Calculated properties

According to DFT-r2SCAN, LaAu2O4 (space group C2/c) has a hole effective mass at 7 degrees from the direction perpendicular to the ab plane of 5.8 m0, a m<sub>h</sub>* (∥ b) of 6.7 m0 and a hole mass 7° off the a-axis of 40 m0.
According to r²SCAN+rVV10, AsAuO<sub>2</sub> (space group C2) has a hole effective mass at 4° from the c axis of 0.13 m0, a m<sub>h</sub>* (4° from a*) of 1.4 m0 and a m<sub>h</sub>* (∥ b) of 5.6 m0.
According to DFT-r2SCAN, NaOPaSe<sub>2</sub> (space group Cmcm) has a hole mass parallel to the c-axis of 0.42 m0, an a-axis hole effective mass of 2.4 m0 and a m<sub>h</sub>* (∥ b) of 5.0 m0.
According to r²SCAN+rVV10, K3TmY2S6 (space group C2/m) has a m<sub>h</sub>* (∥ b) of 0.64 m0, an a-axis hole effective mass of 0.64 m0 and an effective mass of holes along c* of 3.8 m0.
At the r²SCAN+rVV10 level, C<sub>14</sub>H<sub>11</sub>N<sub>2</sub>O<sub>11</sub>Tb (space group P-1) shows a hole effective mass m<sub>h</sub>* at 9° from the b* axis of 25 m0 and a m<sub>h</sub>* (13° from a*) of 46 m0.
According to r²SCAN+U, Cl<sub>4</sub>FeLi<sub>2</sub> (space group Cmmm) has a hole mass parallel to the c-axis of 7.4 m0 and an a-axis hole effective mass of 44 m0.
At the r²SCAN+U level, MnNaO<sub>4</sub>Pb (space group Imma) shows a hole mass parallel to the c-axis of 1.4 m0, an a-axis hole effective mass of 2.4 m0 and a m<sub>h</sub>* (∥ b) of 4.9 m0.
According to r²SCAN+U, AlFeLa<sub>2</sub>O<sub>6</sub> (space group R-3) has a hole eff. mass (ab plane) of 4.4 m0 and a hole mass parallel to the c-axis of 2.0 m0.
According to r²SCAN+U, LaMoO<sub>4</sub> (space group I4<sub>1</sub>/a) has a hole eff. mass (ab plane) of 4.5 m0 and a hole mass parallel to the c-axis of 4.0 m0.
According to r²SCAN+U, BaCo<sub>4</sub>O<sub>7</sub>Yb (space group Cc) has a m<sub>h</sub>* (∥ b) of 3.7 m0, a hole mass 8° off the a-axis of 5.3 m0 and a hole effective mass at 8 degrees from the direction perpendicular to the ab plane of 20 m0.
At the DFT-r2SCAN level, Li<sub>5</sub>P<sub>3</sub>Th (space group Cmcm) shows an a-axis hole effective mass of 0.19 m0, a hole mass parallel to the c-axis of 0.70 m0 and a m<sub>h</sub>* (∥ b) of 12 m0.
At the r²SCAN+rVV10 level, C<sub>4</sub>H<sub>3</sub>N<sub>3</sub>O (space group Pna2<sub>1</sub>) shows an a-axis hole effective mass of 3.7 m0 and a hole mass parallel to the c-axis of 9.6 m0.